BaMoON2 (C2221), holes by HSE06 with spin–orbit coupling => Seebeck coefficient at 900 K (doping 1e+18 per cm³) 808 μV/K, Seebeck coefficient at 900 K (doping 1e+19 per cm³) 610 μV/K, Seebeck coefficient at 900 K (doping 1e+20 per cm³) 412 μV/K, Seebeck coefficient at 900 K (doping 1e+21 per cm³) 219 μV/K
Sr3Bi2Se6 (R-3m) by r²SCAN and r²SCAN+rVV10 => electronic permittivity 8.28, ionic permittivity 20.2, refractive index 2.88, birefringence 0.504, reflectance below the gap 0.234, electronic polarisability 55.4 Å³ per formula unit
ZnSr₂As₂ (Cmc2₁), mobile electrons by r²SCAN with spin–orbit coupling (remark: The undoped crystal's own electrons and holes change the coefficient by 10 μV/K or more up to 10¹⁸ per cm³ at 900 K, and the second set's often at heavier doping and lower temperature too. Those values hang on the gap, and on giving electrons and holes the same relaxation time. r2SCAN usually makes a gap too narrow. HSE06 gives these bands a gap of 1.12 eV) => Seebeck coefficient at 900 K (doping 1e+18 per cm³) -461 μV/K, Seebeck coefficient at 900 K (doping 1e+19 per cm³) -287 μV/K, Seebeck coefficient at 900 K (doping 1e+20 per cm³) -154 μV/K
trigonal GST-427 by r²SCAN+rVV10 => volume 28.7 Å³/atom
B2 IrSc (Pm-3m) by r2SCAN meta-GGA (remark: without LO-TO splitting) => highest zone-center phonon frequency 212 cm-1
BiY₃S₆ (P2₁/m) by r2SCAN meta-GGA (remark: has imaginary modes; without LO-TO splitting) => highest zone-center phonon frequency 335 cm-1
Bi3GaO6 (Cmc21), holes by HSE06 with spin–orbit coupling => highest power factor over relaxation time (300 K) 13 ×10¹⁰ W/(m K² s), highest power factor over relaxation time (600 K) 22 ×10¹⁰ W/(m K² s), highest power factor over relaxation time (900 K) 25 ×10¹⁰ W/(m K² s)
Al₆Cd₄O₁₂Te (I-43m) by r2SCAN meta-GGA => band gap's slope at 300 K -1.01 meV/K, band gap's zero point shift -494 meV, band gap's shift at 300 K -686 meV, band gap's change from 0 to 300 K -192 meV, mean electronic permittivity 3.30
Mg2HfO4 (C2/m), electrons by r²SCAN with spin–orbit coupling => Seebeck coefficient at 300 K (doping 1e+18 per cm³) -424 μV/K, Seebeck coefficient at 300 K (doping 1e+19 per cm³) -232 μV/K, Seebeck coefficient at 300 K (doping 1e+20 per cm³) -81 μV/K, Seebeck coefficient at 300 K (doping 1e+21 per cm³) -24 μV/K
alpha-tellurium dioxide, 300 K by r2SCAN meta-GGA => lattice thermal conductivity 3.3 W/(m K), isotopically pure lattice thermal conductivity 3.3 W/(m K), lattice thermal conductivity in 100 nm grains 2.6 W/(m K), lattice thermal diffusivity 1.5 mm²/s, isochoric heat capacity 2.20 MJ/(m³ K), heat capacity weighted anharmonic linewidth percent of frequency 3.1; vs experiment: thermal conductivity 3 W/(m K) (paratellurite, single crystal)
Fe₂Cu₃CaSb₂O₁₂ (Pn-3), 300 K by r²SCAN+U => frequency below which heat is carried (50%) 75 cm-1, frequency below which heat is carried (90%) 160 cm-1
palladium(II) hexafluoroantimonate (P-1), mobile electrons by r²SCAN with spin–orbit coupling (remark: The undoped crystal's own electrons and holes change the coefficient by 10 μV/K or more up to 10¹⁸ per cm³ at 600 K and up to 10¹⁹ at 900 K, and the second set's often at heavier doping and lower temperature too. Those values hang on the gap, and on giving electrons and holes the same relaxation time. r2SCAN usually makes a gap too narrow. HSE06 gives these bands a gap of 2.87 eV; The electrons are so heavy that they may hop rather than move in bands, which the calculation assumes) => Seebeck coefficient at 300 K (doping 1e+18 per cm³) -759 μV/K, Seebeck coefficient at 300 K (doping 1e+19 per cm³) -561 μV/K, Seebeck coefficient at 300 K (doping 1e+20 per cm³) -362 μV/K, Seebeck coefficient at 300 K (doping 1e+21 per cm³) -159 μV/K